| Compound | Case | Theory | Remark | Reaction energy (eV/H) for vacancy filling from gaseous H2, empty q = 0, filled q = +1, Fermi level pinned at the CBM, negative = favorable [eV] | Reaction energy (eV/H) for vacancy filling from gaseous H2, empty q = +2, filled q = +1, Fermi level pinned at the CBM, negative = favorable [eV] |
|---|---|---|---|---|---|
| H_O in a-InSnO (In:Sn = 1:1) | averaged across sites | HSE06 (relaxed in HSE06) | a learned potential made the glass; not checked against measurements | -0.29 | -0.26 |